4H-silicon carbide in P63mc, No. 186, vanadium substituting for silicon paired with sulfur substituting for carbon, 4H polytype, charge 0, Cs but nearly C3v symmetry by RPBE at r²SCAN's lattice => mean distance from S to 3 Si neighbours (for the defect's S) 2.178 Å